DFT results

MACE-MPA-0 (machine-learned potential) predicts that orthorhombic TaScLa₂ (Pmm2, no. 25) (remark: without LO-TO splitting) has a maximum zone-center phonon frequency (no LO-TO splitting) of 91 cm⁻¹.